Simulation summary

With r2SCAN+rVV10, we obtain for the reaction O-Y(C5H5)2* + O3 → O-Y(C5H5)(C5H5O3)* (oxidant's insertion; following O-H* + YCp3 → O-Y(C5H5)2* + CpH; the grafted Y is bonded to one O and one OH of the surface) on α-cristobalite SiO2(101) with 4.9 single Si-OH groups per nm² (1.63 nm² cell) a TS bond distance C-O, shorter of the two bonds formed in the reaction of 1.77 Å, a distance between C and O at the transition state, the longer of two bonds the reaction forms of 2.58 Å and a lower bound on ν‡ (imaginary mode, absolute value) of 255 cm⁻¹.